{"formula": "nickel gallium oxide", "sg": "I4_1/amd", "case": "Pb incorporated on the Ga sublattice, on 1 of 8 sublattice sites", "xc": "PBEsol+DMFT", "largest lasting moment of a d shell in the paramagnet [μB]": 1.939, "largest instantaneous moment of a d shell [μB]": 1.959}
{"formula": "ilmenite-type magnesium titanium trioxide", "case": "Ca incorporated on the Mg sublattice, on 1 of 14 sublattice sites", "xc": "DFT (PBEsol)", "substitution energy [eV]": -0.47}
{"formula": "Ti3Ni4Ge2Si2", "sg": "C2/m", "case": "Au substituting for Ni, 1 in 12", "xc": "hybrid DFT (HSE06)", "substitution energy [eV]": 1.74}
{"formula": "B2 GaCo", "case": "Rh incorporated on the Ga sublattice, on 1 of 16 sublattice sites", "xc": "PET-MAD-S 1.6 (machine-learned potential)", "substitution energy [eV]": 1.26}
{"formula": "Al2Ir3Mo(110) surface", "sg": "P4/mmm", "case": "4.1-Å-thick slab", "xc": "MACE-MPA-0 (machine-learned potential)", "surface energy [J/m2]": 2.47}
{"formula": "Sr2IrZn", "sg": "R3m", "case": "La substituting for Sr (site 1 of 2), 1 in 14", "xc": "hybrid DFT (HSE06)", "remark": "doubtful: it includes the strain energy of another functional's geometry", "substitution energy [eV]": -0.61}
{"formula": "SnGa2In2O8", "sg": "P-1", "case": "Al incorporated on the In sublattice, on 1 of 4 sublattice sites", "xc": "DFT (r2SCAN)", "lattice constant a [Å]": 3.178, "lattice constant b [Å]": 6.290, "lattice constant c [Å]": 8.376, "mean distance from the doped site to its 4 nearest neighbours [Å]": 1.783, "change in volume per atom [%]": 0.837}
{"formula": "AgNiLaSi2", "sg": "P4/nmm", "xc": "DFT (r2SCAN)", "density of states within about 0.2 eV of the Fermi level [states/eV per atom]": 0.331}
{"formula": "La2GeI2", "case": "sheet", "xc": "DFT-LDA", "ionization energy [eV]": 5.13}
{"formula": "Ga7AlN6P2", "sg": "Cm", "case": "C substituting for P (next to 1 Al and 3 Ga), 1 in 4", "xc": "hybrid DFT (HSE06)", "substitution energy [eV]": 1.35}
{"formula": "Pt3MnSr2Si4", "sg": "P-4m2", "xc": "PET-OMat-S (machine-learned potential)", "shear modulus (Hill average) [GPa]": 40.80, "Young's modulus (Hill average) [GPa]": 106.6, "elastic constant C11 [GPa]": 145.8, "elastic constant C12 [GPa]": 54.67, "elastic constant C13 [GPa]": 75.93, "elastic constant C33 [GPa]": 124.0}
{"formula": "SnMnTl2Te4", "sg": "I-42m", "case": "neutral Te-on-Sn antisite, relative to the pure elements, supercell of 32 atoms", "xc": "hybrid DFT (HSE06)", "remark": "not the ground state; doubtful: it includes the strain energy of another functional's geometry", "formation energy [eV]": 1.87}